Calculated properties

When tetragonal K₂BaTa₂O₇ (I4/mmm, no. 139) (in the unit cell of K₂SrTa₂O₇) is calculated with r²SCAN, the calculated bandgap is 2.6 eV.